- H2 adsorbed on Ru(0001) precovered with 1.9 dmbd per nm², 1.59 nm² cell, dmbd: 2,3-dimethylbutadiene: rev-vdW-DF2 (remark: this method missed its lab check on clean surfaces; an adsorbed state may be short-lived) adsorption energy, with more negative values meaning stronger binding -0.47 eV